Calculated properties

VO2 in P42/mnm, on the lattice of NbO2 by PBE -> DOS within ~0.2 eV of EF 0.635 states/eV per atom, spin polarisation of the electronic states near the Fermi level 99.91 %, maximum local spin moment 1.119 Bohr magnetons
WMo6 in R-3 by PBEsol -> DOS within ~0.2 eV of EF 0.611 states/eV per atom
EuRh2As2 in I4/mmm, keeping the EuFe2As2 lattice by PBE (remark: doubtful) -> DOS within ~0.2 eV of EF 0.807 states/eV per atom, spin polarisation of the electronic states near the Fermi level 26.80 %
alpha-tungsten monoboride, biaxially strained by -1% in the (001) plane by PBE -> DOS within ~0.2 eV of EF 0.298 states/eV per atom
CoPtPdNi in Cmmm, +1.5% uniaxial strain along [001] by WC -> DOS within ~0.2 eV of EF 1.249 states/eV per atom, spin polarisation of the electronic states near the Fermi level -63.66 %, maximum local spin moment 1.929 Bohr magnetons
Cu6AlGe in Pmm2, biaxially strained by +1% in the (100) plane by PBEsol -> DOS within ~0.2 eV of EF 0.282 states/eV per atom, strain energy 1.940 meV per atom, average in-plane stress (tensile positive) 2.491 GPa
RuCoSi2 in P21, -3% biaxial strain in the (001) plane by WC (remark: doubtful: the average over energy may be far from the value at the Fermi level itself, and can even change the other way) -> DOS within ~0.2 eV of EF 0.706 states/eV per atom
Ge3C in P-3m1 by PBEsol -> DOS within ~0.2 eV of EF 0.136 states/eV per atom
AgCu2Sb in F-43m, at p = 2 GPa by SCAN -> DOS within ~0.2 eV of EF 0.282 states/eV per atom, average vF 6.283 10⁵ m/s
HgBiO2 in P4mm, at p = 4 GPa by revPBE -> DOS within ~0.2 eV of EF 0.948 states/eV per atom, average vF 1.763 10⁵ m/s
WMoN2 in Pmm2, biaxially strained by -2% in the (100) plane by optB86b-vdW -> DOS within ~0.2 eV of EF 0.518 states/eV per atom, strain energy 20.08 meV per atom, average in-plane stress (tensile positive) -16.19 GPa
GePbC2 in R3m by RPBE -> DOS within ~0.2 eV of EF 0.327 states/eV per atom, average vF 6.352 10⁵ m/s
Hg4SeSTe2 in P4/mmm, keeping the Pb4SeSTe2 lattice by LDA -> DOS within ~0.2 eV of EF 0.655 states/eV per atom
tetragonal tungsten silicide in I4/mmm by LDA -> DOS within ~0.2 eV of EF 0.093 states/eV per atom
Ta2PbSiGe4 in P-42m, biaxially strained by -2% in the (001) plane by r²SCAN -> DOS within ~0.2 eV of EF 0.630 states/eV per atom
Sn3Ge4Si3 in Cm, biaxially strained by -2% in the (001) plane by PBEsol -> DOS within ~0.2 eV of EF 0.121 states/eV per atom, strain energy 7.914 meV per atom, average in-plane stress (tensile positive) -2.387 GPa
TaNb2P3 in I4/mmm, at p = 4 GPa by PBEsol -> DOS within ~0.2 eV of EF 0.731 states/eV per atom
Au5Sn in R32 by PBE -> DOS within ~0.2 eV of EF 0.269 states/eV per atom
RuNiCu in P3m1 by PBE -> DOS within ~0.2 eV of EF 1.135 states/eV per atom
InGa2SbN4 in P-42m by rVV10 -> DOS within ~0.2 eV of EF 0.165 states/eV per atom
CoNi2Cu in P4mm, biaxially strained by -1% in the (001) plane by LDA -> DOS within ~0.2 eV of EF 1.149 states/eV per atom, average vF 2.506 10⁵ m/s, spin polarisation of the electronic states near the Fermi level -62.76 %, maximum local spin moment 1.628 Bohr magnetons
Zr2Sn2SSe7, sheet by PBE -> DOS within ~0.2 eV of EF 0.194 states/eV per atom
SrCeNiO4 in I4mm by PBE (remark: doubtful) -> DOS within ~0.2 eV of EF 0.680 states/eV per atom, spin polarisation of the electronic states near the Fermi level 36.95 %
hcp cobalt metal in P6_3/mmc by PBE -> DOS within ~0.2 eV of EF 0.813 states/eV per atom, average vF 3.865 10⁵ m/s, spin polarisation of the electronic states near the Fermi level -63.48 %, maximum local spin moment 1.674 Bohr magnetons; vs experimental value: ordered moment 1.72 μB (for Co, 0 K, neutron diffraction)